DFT results

Crystal	Symmetry	Theory	Result
K4RhO4	C2/m	r2SCAN shifted to the HSE06 gap	refractive index at 589 nm for light polarized at 29° to a 1.68; refractive index along the b axis at 589 nm 2.22; refractive index (589 nm, 44° from c) 2.23
Zr2TiBi	P4/mmm	r2SCAN meta-GGA	n(Zr 4d) per atom summed over filled states 3.2; centroid of the occupied Zr 4d PDOS (EF = 0) -1.80 eV; n(Ti 3d) per atom summed over filled states 2.9; centroid of the occupied Ti 3d PDOS (EF = 0) -1.27 eV; n(Bi 6s) per atom summed over filled states 1.6; centroid of the occupied Bi 6s PDOS (EF = 0) -11.88 eV
TlCaTeBr	R3m	r2SCAN+rVV10	Vzz(Tl) -5.92 ×10²¹ V/m²; (Vxx − Vyy)/Vzz at the Tl site 0.00; Vzz(Ca) 0.53 ×10²¹ V/m²; (Vxx − Vyy)/Vzz at the Ca site 0.00; Ca NQCC (absolute value) 0.521 MHz; highest Ca NQR frequency 0.112 MHz
Fr4CrTe4	I-42m	r2SCAN+rVV10	Néel temperature 6.2 K; magnetic transition temperature (MFA) 15 K; ΘCW -19 K; magnon bandwidth 4.4 meV; maximum magnon velocity 3.6 km/s